DFT results

Within r2SCAN+rVV10, a shorted BaTiO3 FeCAP (P4mm phase, (001) orientation) with IrO2-terminated SrIrO3(001) on both sides (17 cation planes thick, ending in BaO, cubic perovskite SrIrO3 strained to fit the film, abrupt single-domain model, at the interface that the polarization points toward) (remark: not checked against measurements) is found to have an areal density of contacts from the film's Ba to the electrode's Ir of 25.4 per nm², a shortest length of contacts from the film's Ba to the electrode's Ir of 3.38 Å, a mean length of contacts from the film's Ba to the electrode's Ir of 3.38 Å, an areal density of contacts from the film's Ba to the electrode's Sr of 6.4 per nm², a shortest length of contacts from the film's Ba to the electrode's Sr of 3.91 Å and a mean length of contacts from the film's Ba to the electrode's Sr of 3.91 Å.